Calculations on the (100) surface plane of O6 Sr2 Ti1 Zr1 in I4/m, no. 87 (film thickness 11.2 Å) with RPBE yield a VBM depth below vacuum of 6.03 eV.
Calculations on a sheet of chromium silicon telluride with WC yield a CBM depth below vacuum of 4.51 eV.
Calculations on ZnGeHf2O6 in R3 with LDA yield a reciprocal of the direction-averaged inverse hole effective mass of 1.912 mₑ.
Calculations on As1 Ga1 In1 N1 in P3m1, no. 156 with PET-OMat-S (machine-learned potential) yield a K_0 of 79 GPa.